RPBE gives Ag at the Σ3 (112)[1-10] symmetric tilt grain boundary (coherent twin) in bcc W (1.36 solute atoms per nm²) (remark: the same calculation in r2SCAN missed its lab check) an E_seg at the most stable site (reference: most stable site in bulk W, negative = bound) of -0.47 eV.